{"compound": "Cu3(TeO3)2I2", "space_group": "C2/m, #12", "method": "DFT-HSE06", "max abs(m) in Cu atomic spheres [μB]": 0.72}
{"compound": "Cu2PdF8", "space_group": "P21/c", "method": "r2SCAN+U", "theoretical minimum vertical gap between the valence and conduction bands [eV]": 1.80}
{"compound": "Hf2Ir3In2", "space_group": "R-3m, #166", "method": "DFT-r2SCAN", "remark": "metallic, and in good metals electrons carry most of the heat", "B/G": 2.71, "longitudinal sound velocity [km/s]": 4.15, "shear wave velocity [km/s]": 2.07, "v_m [km/s]": 2.32, "θ_D [K]": 259, "κ_min [W/mK]": 0.65}
{"compound": "Co2P3O10", "space_group": "P2_1/m, #11", "method": "r2SCAN+U", "formation energy relative to the convex hull [meV per atom]": 27, "calculated density [g/cm³]": 3.59}
{"compound": "Na2FeO3", "space_group": "P-1", "method": "DFT-HSE06", "max abs(m) in Fe atomic spheres [μB]": 3.28}
{"compound": "C14H6Ag2N2NiO10", "space_group": "P-1, #2", "method": "r2SCAN+rVV10", "first-order pressure coefficient of the electronic gap [meV/GPa]": -110, "theoretical V(dE_g/dV) [eV]": 2.94, "theoretical volume deformation potential of the minimum direct band gap [eV]": 2.07, "volume dependence of the magnetic moment, ∂ln m/∂ln V": 0.02, "modulus of hydrostatic compression [GPa]": 26.7}
{"compound": "MnPd2Sn4", "space_group": "R-3m, #166", "system": "recoil-free γ-ray resonance absorption by tin-119", "method": "DFT-r2SCAN", "average Mössbauer isomer shift (IS) referenced to CaSnO3 or SnO2 [mm/s]": 2.06}
{"compound": "K2PdF5", "space_group": "P4/mmm, #123", "method": "DFT-r2SCAN", "nearest-neighbour bond length d(Pd–F) [Å]": 1.96, "nearest-neighbour bond length d(K–F) [Å]": 2.91}
{"compound": "praseodymium chromate(V)", "space_group": "I4_1/amd, #141", "method": "r2SCAN+U", "electron band mass [m0]": 4.40}
{"compound": "IrPd2Al8", "space_group": "C2/m, #12", "method": "DFT-r2SCAN", "stiffness coefficient c46 [GPa]": -7.8}
{"compound": "CeY2PuSe4", "space_group": "P2/m, #10", "method": "DFT-r2SCAN", "site-resolved magnetic moment (Ce) [μB]": 1.11, "site-resolved magnetic moment (Pu) [μB]": 5.25}
{"compound": "FeCoB", "space_group": "Pmma, #51", "method": "DFT-r2SCAN", "mean Bader charge on iron atoms [e]": 0.60, "mean Bader charge on cobalt atoms [e]": 0.00, "mean Bader charge on boron atoms [e]": -0.60}